Computed values

Within ωB97M-V//r²SCAN+rVV10, the reaction Al(CH3COO)2* + CH3COOH(g) → Al(CH3COO)3* + H* (on O) at a top Al atom (originally bonded to 3 O) on uncovered amorphous Al2O3 surface (1.11 nm² cell) (remark: not checked against measurements; one patch of a glass that a learned potential made) is found to have a ΔE_rxn for the ligand-uptake step of -1.61 eV.